According to r2SCAN, half-Heusler TiCoAs (at 600 K) has a median mean free path of heat carriers of 23 nm, a median group velocity of heat-carrying phonons of 3.4 km/s and a median lifetime of the phonons responsible for heat conduction of 6.6 ps.

According to HSE06 with spin–orbit coupling, holes in beta-LaS$_2$ has an absolute Seebeck coefficient S(T = 300 K) at doping level N = 1e+18 cm⁻³ of 593 μV/K, an absolute Seebeck coefficient S(T = 300 K) at doping level N = 1e+19 cm⁻³ of 395 μV/K, an absolute Seebeck coefficient S(T = 300 K) at doping level N = 1e+20 cm⁻³ of 198 μV/K and an absolute Seebeck coefficient S(T = 300 K) at doping level N = 1e+21 cm⁻³ of 44 μV/K.

At the HSE06 with spin–orbit coupling level, n-type conduction in Ba$_2$Mg$_3$Si$_4$ (C2/m, monoclinic) shows a (PF/τ)_max (300 K) of 10 ×10¹⁰ W/(m K² s), a (PF/τ)_max (600 K) of 17 ×10¹⁰ W/(m K² s) and a (PF/τ)_max (900 K) of 17 ×10¹⁰ W/(m K² s).

At the r²SCAN+U level, NaNiAsO4 (R-3) shows an energy above the convex hull of 0.0 meV atom⁻¹ and a density ρ of 3.92 g cm⁻³.